Ba₂IrCu (space group R3m), neutral copper-site vacancy, 28-site supercell; TASK; density of electronic states g(E) within roughly 0.4 eV on either side of the Fermi level: 0.548 states/eV per atom
TiPt (space group P4/mmm), neutral titanium on the platinum site, 32-site supercell; HSE06; density of electronic states g(E) within roughly 0.4 eV on either side of the Fermi level: 0.678 states/eV per atom
Ir4Pt5 (space group I4/mmm), neutral Pt vacancy (next to 6 Ir and 6 Pt), 27-atom cell; r²SCAN+D3(BJ); density of electronic states g(E) within roughly 0.4 eV on either side of the Fermi level: 1.227 states/eV per atom
Sr2PtPd3Ga4 (space group P-4m2), Si substituting for Ga (site 1 of 3), 1 in 16; PBEsol; density of electronic states g(E) within roughly 0.4 eV on either side of the Fermi level: 0.513 states/eV per atom
Zn₃Al₂Si₃N₈ (space group Pm), carbon substituting for nitrogen (site 6 of 8), site fraction 1/16; PBEsol; density of electronic states g(E) within roughly 0.4 eV on either side of the Fermi level: 0.082 states/eV per atom
W₃MoCrN₅ (space group P3m1); r2SCAN; density of electronic states g(E) within roughly 0.4 eV on either side of the Fermi level: 0.634 states/eV per atom
Ti₅Au₂Al (space group I4/mmm), neutral gold-site vacancy, 32-site supercell; MGGAC; density of electronic states g(E) within roughly 0.4 eV on either side of the Fermi level: 1.027 states/eV per atom
Sc₄GaN₃ (space group P6₃/mmc), tungsten substituting for scandium (3-fold site), 12.5% W doping; WC; density of electronic states g(E) within roughly 0.4 eV on either side of the Fermi level: 0.302 states/eV per atom
Au₄In₅Sn₃ (space group I-42m); WC; density of electronic states g(E) within roughly 0.4 eV on either side of the Fermi level: 0.358 states/eV per atom
CaYAgIn (space group F-43m), silicon substituting for indium, site fraction 1/8; PBEsol; density of electronic states g(E) within roughly 0.4 eV on either side of the Fermi level: 0.524 states/eV per atom
Ta₂VMo₃ (space group R-3m); PBEsol; density of electronic states g(E) within roughly 0.4 eV on either side of the Fermi level: 0.820 states/eV per atom; modulus of rigidity (Hill average): 76.41 GPa; Hill Young's modulus E_H: 207.5 GPa; ω_max(Γ) of the simulation cell: 400.4 cm⁻¹; E_mix (ref. TaV₂ and TaMo₂, both Fd-3m): -59.84 meV per atom; VRH Poisson's ratio: 0.358
CaMg₅La₂ (space group C2/m); rMS-RPBEl; density of electronic states g(E) within roughly 0.4 eV on either side of the Fermi level: 0.835 states/eV per atom
Ta2Co2Al (space group P4/mbm), Ge substituting for Al, 1 in 6; r2SCAN; density of electronic states g(E) within roughly 0.4 eV on either side of the Fermi level: 0.559 states/eV per atom
Ti3Mn8Al (space group P3m1), V substituting for Ti (next to 3 Al, 12 Mn and 1 Ti), 1 in 9; EV93; density of electronic states g(E) within roughly 0.4 eV on either side of the Fermi level: 1.150 states/eV per atom
W₂Cr₂CN₃ (space group P-6m2); AM05; density of electronic states g(E) within roughly 0.4 eV on either side of the Fermi level: 0.573 states/eV per atom
Sc₃Ir₃BGe₂ (space group P31m), neutral boron on the germanium site, 27-site supercell; r2SCAN; density of electronic states g(E) within roughly 0.4 eV on either side of the Fermi level: 0.312 states/eV per atom
CaScAu4Al2 (space group R-3m), Si substituting for Al, 1 in 8; r²SCAN+D3(BJ); density of electronic states g(E) within roughly 0.4 eV on either side of the Fermi level: 0.371 states/eV per atom
MnCu₅Ge₂ (space group Amm2); PBEsol (remark: not the ground state); density of electronic states g(E) within roughly 0.4 eV on either side of the Fermi level: 0.442 states/eV per atom; near-E_F spin polarization: -16.70 %; largest on-site spin moment: 3.029 Bohr magnetons; E_mix (ref. Mn₃Ge and Cu₃Ge, both P63/mmc): 49.85 meV per atom
LaNi₄Ga₆ (space group P-6m2); r2SCAN; density of electronic states g(E) within roughly 0.4 eV on either side of the Fermi level: 0.405 states/eV per atom
CoNi₂Zn (space group I4/mmm), neutral zinc on the nickel site, 32-site supercell; PBEsol; density of electronic states g(E) within roughly 0.4 eV on either side of the Fermi level: 1.103 states/eV per atom; near-E_F spin polarization: -57.70 %; total spin magnetic moment of the cell: 17.37 Bohr magnetons; largest on-site spin moment: 1.497 Bohr magnetons
ZrNi₂Si₂ (space group I4/mmm); MN12-SX; density of electronic states g(E) within roughly 0.4 eV on either side of the Fermi level: 0.393 states/eV per atom
Y2SnC (space group R-3m), neutral H interstitial, 28-atom cell; r²SCAN+SOC; density of electronic states g(E) within roughly 0.4 eV on either side of the Fermi level: 0.295 states/eV per atom
Ca₃La₃Sn₄ (space group Amm2), zirconium substituting for lanthanum (site 1 of 2), site fraction 1/9; r²SCAN+D3(BJ)+SOC; density of electronic states g(E) within roughly 0.4 eV on either side of the Fermi level: 0.550 states/eV per atom
Fe₆ZnInN₂ (space group Fm-3m); r2SCAN; density of electronic states g(E) within roughly 0.4 eV on either side of the Fermi level: 0.651 states/eV per atom; near-E_F spin polarization: -69.17 %; largest on-site spin moment: 2.318 Bohr magnetons